DFT results

GaSb (F4̄3m), substitutional Ti on the Ga sublattice at an anti-phase boundary on (110), charge +1 by r2SCAN (VASP) → net atomic charge of Ti from Bader analysis, site nearest the fault plane 1.3 e, closest titanium–gallium contact at the position nearest the plane of the fault 2.584 Å, Ti off-site displacement (site nearest the fault plane) 0.12 Å, Bader charge of Ti far from the fault 1.3 e, smallest titanium–antimony separation well away from the fault 2.696 Å, Ti off-site displacement (far from the fault plane) 0.02 Å
tetragonal SrTiO₃, oxygen vacancy defect (v(O)), charge +2, on the O site with 2 Ti at 1.96 Å and 4 Sr at 2.76 Å by r2SCAN → Ti Bader charge (mean of 2 atoms, 2.1 Å from defect centre) 2.20 e, O Bader charge (mean of 8 atoms, 2.6 Å from defect centre) -1.32 e, Sr Bader charge (mean of 2 atoms, 2.8 Å from defect centre) 1.62 e, Sr Bader charge (mean of 2 atoms, 2.9 Å from defect centre) 1.62 e, O Bader charge (mean of 2 atoms, 3.9 Å from defect centre) -1.25 e, q_Bader(O) for one atom 5.4 Å from the defect center -1.28 e
pristine (001) facet of C54-type TiSi₂, surface Ti atom (bonded to 8 Si, and to As of the adsorbate; level with the adsorbate-free surface's top heavy atom) beside intact adsorbed AsH3, coverage 0.64 per nm² by r2SCAN on r2SCAN+rVV10 geometries (remark: the thin slab distorts; the surface is metastable, as it has a lower form; at best metastable, as a reacted form is lower) → Q_Bader of Ti (ground state) 1.24 e, final-state Bader charge of Ti, including the core-hole charge 0.82 e
one Ti atom on free-standing monolayer 1H-MoS2 with one S vacancy in the upper face, at 6% biaxial tension, where it lands from below by r2SCAN+rVV10 → net Bader charge of Ti 1.30 e, Ti magnetic moment (Hirshfeld) 0.07 μ_B, M_tot 2 μ_B, shortest titanium–sulfur distance 2.48 Å, shortest titanium–molybdenum distance 2.57 Å